First-principles data

a-InGaZnO4 model prepared by cooling at 270 K/ps, Ga atom (bonded to 4 O; 3.85 Å from the defect) at an O vacancy (charge +2; the missing O was bonded to 1 In, 1 Ga and 1 Zn; nearest metals Zn at 2.0 Å, In at 2.3 Å, Ga at 2.5 Å, Zn at 3.1 Å and In at 3.3 Å)
functional: HSE06 on r2SCAN geometries
remark: such values missed their lab check; a learned potential made the glass
⁷¹Ga C_Q: -14.5 MHz